- Mg8LaSb6 [R-3], Bi_Sb center, 1/12 substitution: HSE (remark: doubtful: it includes the strain energy of another functional's geometry) substitution energy 0.42 eV